{"formula": "Cs2Ni3Se4", "sg": "Fmmm, orthorhombic", "xc": "HSE06+SOC", "undoped electrical conductivity over relaxation time along the a axis at 900 K [×10¹⁸ per Ω m s]": 0.00015, "ratio of b-axis electrical conductivity to relaxation time at 900 K without doping [×10¹⁸ per Ω m s]": 0.00013, "intrinsic σ/τ along c at 900 K [×10¹⁸ per Ω m s]": 2.3e-05}